First-principles data

orthorhombic AgPd₆Zn₂(010) surface (No. 69), film 10.9 angstroms in thickness; HSE06; WF: 4.85 eV
monoclinic AlAs₈Bi₂Ga₅In₄ (No. 5); PET-OMat-S (machine-learned potential); bulk modulus: 48 GPa
tetragonal InNp₂Pd₂ (No. 127), Ga at the In position, 1 of 6 replaced; BEEF-vdW (remark: not the ground state; doubtful: the cells may be in different spin or electronic states, so their differences needn't come from the stated change); density of states within about 0.4 eV of the Fermi energy: 1.919 states/eV per atom; spin polarisation of the electronic states near the Fermi level: 68.42 %; net spin magnetic moment per cell: 48.39 μB
mitrofanovite Pt₃Te₄(112̄0) surface (No. 166), film 4.0 angstroms in thickness; GGA-PBEsol; WF: 4.69 eV
monoclinic manganese gallate(010) surface (No. 12), film 4.5 angstroms in thickness; SevenNet-l3i5 (machine-learned potential) (remark: not the ground state); surface energy per unit area: 1.15 J m⁻²
AuCu3 (I4/mmm), Li substituting for Cu (site 1 of 2), 1 in 24; r²SCAN; lattice parameter a: 3.743 Å; lattice parameter c: 7.455 Å; average nearest-neighbor distance at the 12-coordinate dopant site: 2.654 Å; volume change per atom: 0.140 %
monoclinic AlS₂Sc₄Se (No. 10); HSE06; density of states within about 0.4 eV of the Fermi energy: 0.322 states/eV per atom
o-hafnium oxide (No. 29), Pb at the Hf position, x_Pb = 6.25%; r²SCAN; lattice parameter a: 5.264 Å; cell parameter along the b axis: 5.042 Å; lattice parameter c: 5.076 Å; average nearest-neighbor distance at the 7-coordinate dopant site: 2.226 Å; volume change per atom: 0.908 %
hexagonal GaLa₆Sb₂ (No. 189); SevenNet-l3i5 (machine-learned potential); lowest zone-centre optic mode frequency (negative when imaginary): 39.78 cm-1
tetragonal La₂MgPt₃Sn₄ (No. 115), neutral antisite Mg on the Sn sublattice (site 3 of 3), 30-atom cell, chemical potentials of the pure elements; BEEF-vdW (remark: doubtful: it includes the strain energy of another functional's geometry); E_form: 0.88 eV
orthorhombic SSeZn₂ (No. 26); GGA-PBEsol; relative permittivity ε_r (electronic contribution, averaged over directions): 6.603; zero-frequency electronic refractive index (directional average): 2.570
Cd4S3Te (Cm), (010) surface, 10.6 Å film; r²SCAN; E_vac − E_VBM: 5.97 eV